crystal, space group, system, theory, result
hexagonal ZnSe, -, under +1.8% shear between [11-20] and [1-100], SevenNet-0 (machine-learned potential), strain energy per atom 0.510 meV/atom; shear stress 0.383 GPa
Mg2PN3, Cmc21, +1% biaxial strain in the (100) plane, DFT (PBEsol), strain energy per atom 1.798 meV/atom; average in-plane stress (tensile positive) 2.813 GPa